Simulation summary

| Formula | Space group | Theory | Calculated Eg [eV] |
|---|---|---|---|
| LiPtSb | P63/mmc | LDA | 0.00 |